According to HSE06 on r²SCAN geometries, an In atom (neighbours O at 2.02, 2.08, 2.12 and 2.15 Å; nearest metal Zn at 3.28 Å; 6.05 Å from the defect) at an O vacancy (charge +1; the missing O was bonded to 1 In, 1 Ga and 1 Zn; nearest metals In at 1.8 Å, Zn at 2.1 Å, Ga at 2.8 Å, In at 3.0 Å and Ga at 3.3 Å) in amorphous InGaZnO4 of low density (5.24 g/cm³) (remark: not checked against measurements; a learned potential made the glass; this method's Ga and In couplings were 30 to 70% too small in two measured radicals; the isotropic part lacks core polarization; this form is never the stable one in HSE06) has an isotropic part of the ¹¹⁵In hyperfine tensor of 24.7 MHz, a smallest-magnitude eigenvalue of the In-115 hyperfine matrix of 24.4 MHz, a ¹¹⁵In hyperfine interaction along the principal axis of second-strongest coupling of 24.5 MHz and a largest-magnitude eigenvalue of the In-115 hyperfine matrix of 25.1 MHz.